Calculated properties

crystal & space group & theory & result \\
\hline
InGaV$_{2}$O$_{6}$ (indium gallium vanadium oxide) & C2/m & r2SCAN+U & calculated E$_{g}$ 1.19 eV \\
Fe3Sb2O7Br & R3m & r2SCAN+U+rVV10 & maximum magnetic moment on an individual atom 3.87 μ_B; J$_{s}$ 0.00 T; ferromagnetic stabilization energy relative to the lowest competing magnetic order -35 meV per magnetic atom \\
Mg$_{2}$CoSe$_{3}$ (magnesium cobalt selenide) & Pmm2 & r2SCAN+rVV10 & mean atomic volume 20.4 A^3/atom \\
ZnSeF$_{6}$ & R$\bar{3}$ & r2SCAN+rVV10 & enthalpy of formation -2.01 eV atom⁻¹ \\
Al$_{5}$GaBe$_{2}$Si$_{2}$N$_{10}$ & P2$_{1}$ & r²SCAN & calculated lowest direct bandgap 5.19 eV \\
Al$_{3}$VO$_{7}$ (aluminum vanadium oxide) & R3m & r²SCAN & ρ 3.37 g cm⁻³; E$_{compound}$ − E$_{competing}$ phases 58 meV atom⁻¹; cohesive energy of the solid 6.22 eV atom⁻¹ \\
ScTi$_{4}$P$_{5}$ (scandium titanium phosphide) & P$\bar{3}$m1 & r2SCAN+rVV10 & enthalpy of formation -1.39 eV atom⁻¹ \\
Ag$_{3}$Sn$_{6}$As (silver tin arsenide) & P2$_{1}$/m & r²SCAN & mean atomic volume 28.4 A^3/atom \\